DFT-r2SCAN predicts that a sheet of Sb2S3 has an E_vac − E_CBM of 4.02 eV.
vdW-DF-cx gives a freestanding sheet of HfSn2S4Se2 (remark: doubtful) an E_vac − E_CBM of 5.81 eV.